Formula  Space group  System  Functional  Result
HfNiCuSi$_2$ (101) surface  I$\bar{4}$m2  terminated by Cu over Si  r²SCAN  E$_{vac}$ − E$_F$ 4.8 eV
Sn$_5$S$_6$ (10$\bar{1}$) surface  C2/m  terminated by Sn$_5$S$_6$ over Sn$_5$S$_6$  r2SCAN+rVV10  average surface stress (f$_{xx}$ + f$_{yy}$)/2 (positive in tension) 0.0 N/m